Simulation summary

Calculations on W-site Nb (NbW) (next to 6 Se) in WMoSSe3 in #156 (25% Nb doping) with PBE+D3(BJ) yield a length of lattice vector a of 3.260 angstrom, a lattice constant c of 25.07 angstrom, a ⟨d_NN⟩ (dopant site, 6-fold coordination) of 2.563 angstrom and a per-atom volume change ΔV/V_0 of 0.610 %.
Calculations on Zn substituting for Ga (next to 1 As and 3 Sb) in Ga2AlAs2Sb in P3m1 (5.56% Zn) with DFT (r2SCAN) yield a length of lattice vector a of 4.105 angstrom, a lattice constant c of 10.16 angstrom, a ⟨d_NN⟩ (dopant site, 4-fold coordination) of 2.519 angstrom and a per-atom volume change ΔV/V_0 of -0.312 %.
With DFT (PBE), we obtain for HfZrCN in #160 a length of lattice vector a of 3.271 angstrom and a lattice constant c of 16.06 angstrom.
Calculations on BaSrHfZrO6 in #123 with DFT (PBEsol) yield a length of lattice vector a of 4.143 angstrom and a lattice constant c of 16.57 angstrom.